clean Ir(111) surface after uptake of 5.2 H atoms/nm², 0.76 nm² cell / RPBE//r²SCAN+rVV10 (remark: r2SCAN+rVV10 missed its lab check on level shifts) / work function: 5.32 eV / work function change relative to the unmodified surface: -0.04 eV
NH adsorbed on Ru(10-11), 0.93 nm² cell / rev-vdW-DF2 (remark: at best metastable in rev-vdW-DF2; lies above a mixture of thinner and denser layers in rev-vdW-DF2) / φ (coverage 14.0 nm⁻²): 3.28 eV / average net Bader charge on each adsorbate at 14.0 nm^-2: -0.57 e
CH3 on Si-terminated t-WSi2(112), 1.24 nm² cell / rev-vdW-DF2 / φ (coverage 0.8 nm⁻²): 4.46 eV / average net Bader charge on each adsorbate at 0.8 nm^-2: -0.63 e / φ (coverage 3.2 nm⁻²): 4.16 eV / average net Bader charge on each adsorbate at 3.2 nm^-2: -0.64 e / φ (coverage 4.8 nm⁻²): 4.12 eV / average net Bader charge on each adsorbate at 4.8 nm^-2: -0.65 e
Cu (space group Fm-3m, #225), free-standing (111) slab, 4.95 nm thick,, 24 atomic layers / RPBE on rescaled r²SCAN geometries (remark: this method missed its lab check on elements' work functions) / work function: 4.57 eV